Task: estimate the harmonic transition-state theory on r2SCAN+rVV10//rev-vdW-DF2 result for CH3CH2I(ads) → CH2CH2I(ads) + H(ads) on Ir(111) at a CH2CHCH2 precoverage of 2.9 nm⁻² (simulation cell of 1.03 nm² in the surface plane) (remark: the same calculation in rev-vdW-DF2 missed its lab check on clean surfaces' barriers; the layer rearranges into a higher form than its reference, and a lower one may exist; further bonds break past the saddle).
Answer: lg(k_fwd/s⁻¹) at 200 °C 10.2, lg(k_fwd/s⁻¹) at 300 °C 10.7, lg(k_fwd/s⁻¹) at 400 °C 11.0 and base-10 logarithm of the per-site reverse rate constant in s⁻¹ at 300 °C and unit coverages 10.0

Task: estimate the harmonic transition-state theory on r2SCAN+rVV10//rev-vdW-DF2 result for the reaction of adsorbed CH3OH with adsorbed I to give adsorbed CH3O and adsorbed HI on Mo(110) pre-covered with 5.3 I atoms per nm² (simulation cell of 1.12 nm² in the surface plane) (remark: the same calculation in rev-vdW-DF2 missed its lab check on clean surfaces' barriers; the layer rearranges into a higher form than its reference, and a lower one may exist).
Answer: log10 of the forward rate coefficient in s⁻¹ per surface site at 200 °C, for unit coverages of the reactants -2.7, log10 of the forward rate coefficient in s⁻¹ per surface site at 300 °C, for unit coverages of the reactants 0.0, log10 of the forward rate coefficient in s⁻¹ per surface site at 400 °C, for unit coverages of the reactants 1.9 and base-10 logarithm of the per-site reverse rate constant in s⁻¹ at 300 °C and unit coverages 5.8

Task: estimate the harmonic transition-state theory on r2SCAN+rVV10//rev-vdW-DF2 result for the reaction CH3OH* → CH3* + OH* on Ru(0001) precovered with 2.9 CH2CHCH2 per nm² (1.02 nm² cell) (remark: the same calculation in rev-vdW-DF2 missed its lab check on clean surfaces' barriers; the program warned about an electronic state; a lower path, on which other bonds change too, may exist).
Answer: lg(k_fwd/s⁻¹) at 200 °C -3.3, lg(k_fwd/s⁻¹) at 300 °C -0.6, lg(k_fwd/s⁻¹) at 400 °C 1.3, base-10 logarithm of the per-site reverse rate constant in s⁻¹ at 300 °C and unit coverages -10.5 and base-10 logarithm of the reaction probability per incident gas molecule at 300 °C, if not blocked by the layer -10.2

Q: What does harmonic transition-state theory on optB88-vdW//rev-vdW-DF2 give for SiH2OH* → SiH2* + OH* on the Mo/Si-terminated tetragonal MoSi2(110) surface (remark: the same calculation in rev-vdW-DF2 missed its lab check on barriers)?
A: The lg(k_fwd/s⁻¹) at 200 °C is 5.2, the lg(k_fwd/s⁻¹) at 300 °C is 6.4, the lg(k_fwd/s⁻¹) at 400 °C is 7.2 and the base-10 logarithm of the per-site reverse rate constant in s⁻¹ at 300 °C and unit coverages is 6.7.